Simulation summary

## ZrO₂ (zirconium dioxide) in No. 137
LDA results
energy of formation: -3.80 eV per atom
lab value: ZrO2 (phase not stated): formation enthalpy = -1080 kJ/mol (298 K)

## mullite-type Bi₂Ga₄O₉
optB86b-vdW results
energy of formation: -1.77 eV per atom

## Os2Si3 in Pbcn
PBE+D3 results
energy of formation: -0.51 eV per atom
lab value: formation enthalpy = -49.5 kcal/mol (298 K)

## rock-salt sodium hydride
LAK results
energy of formation: -0.32 eV per atom
lab value: formation enthalpy = -56.3 kJ/mol (rock-salt, 298 K)

## Ru₃Sn₇ in No. 229
r²SCAN+D3 results
energy of formation: -0.20 eV per atom

## rhombohedral bismuth ferrite
revPBE+D3 results
energy of formation: -1.21 eV per atom

## löllingite-type ruthenium diarsenide
r²SCAN results
energy of formation: -0.46 eV per atom

## L12 Pd3Sn in Pm-3m
AM05 results
energy of formation: -0.56 eV per atom